Simulation summary

## BaN6 (barium nitride) in P21/m, #11
r2SCAN meta-GGA results
formation energy: -0.24 eV/atom
measured: formation enthalpy -22.3 kJ/mol (monoclinic, 298 K)

## Sn4Si3Ge5 in P3m1, #156, V(Ge)^0 center (next to 3 Si and 1 Sn), 36-atom cell, from the pure elements
r2SCAN+D3(BJ) results
remark: doubtful: it includes the strain energy of another functional's geometry
formation energy: 2.02 eV

## VW2MoSe5Te3 in Pm, #6
r2SCAN+D3(BJ) results
mean distance from Mo to its 6 nearest neighbours: 2.622 Å
mean distance from W to its 6 nearest neighbours: 2.593 Å

## ordered Zr0.5Ti0.5C in R-3m, #166, (11-20) surface, 9.5 Å film
HSE12 results
computed band gap: 0.00 eV